Calculated properties

r2SCAN+rVV10 gives an unsupported (001) nanosheet comprising 6 cationic layers of t-ZrO2 (P42/nmc) (indexed on a 3.6 × 3.6 × 5.2 Å cell, in-plane lattice relaxed, with areas as cut, bare) (remark: not checked against measurements; the film left that phase as it relaxed, and what it became depends on the search) an ε_max (in-plane principal, vs. bulk, tensile > 0) of 7.99 % and a stabilisation from relaxing the in-plane cell of 121.8 meV per cation.